Computed values

Crystal & Symmetry & System & Method & Result \\
\hline
MoPt5 & Cm & +3% biaxial strain in the (001) plane & AM05 & density of states N(E) averaged over approximately E$_F$ ± 0.2 eV 0.934 states/eV per atom \\
Cd2 Cl1 Sb1 & R3m & - & PBEsol & atomic volume 32.3 Å3/atom \\